DFT results

Q: What does r²SCAN give for the (2 0 1̄) surface plane of ZnSr₂TeO₆ (No. 12) (remark: perhaps lowered by a distortion)?
A: The surface energy γ is 1.12 J m⁻².

Q: What does r²SCAN give for the (110) surface of LiTa3O8 (C2/c)?
A: The surface energy γ is 1.01 J m⁻².

Q: What does r²SCAN give for the (1 3 1) surface plane of ZnNa₂Si₂O₆ (No. 43)?
A: The surface energy γ is 1.13 J m⁻².

Task: estimate the r²SCAN+rVV10 result for the (1 0 0) surface plane of NiLaAs₂ (No. 129) (no spin).
Answer: surface energy γ 1.17 J m⁻²

Q: What does GGA-PBEsol give for the (111) surface of LiPtAl2 (Fm-3m)?
A: The surface energy γ is 1.33 J m⁻².

Task: estimate the r²SCAN result for the (10-14) surface of O3-NaScO2 (R-3m).
Answer: surface energy γ 0.88 J m⁻²

Task: estimate the r²SCAN+rVV10 result for the (010) surface of Zn3(AsO4)2·4H2O (P-1).
Answer: surface energy γ 0.65 J m⁻²

Task: estimate the r²SCAN+rVV10 result for the (1 0 0) surface plane of SiAs₄Se₈ (No. 216).
Answer: surface energy γ 0.26 J m⁻²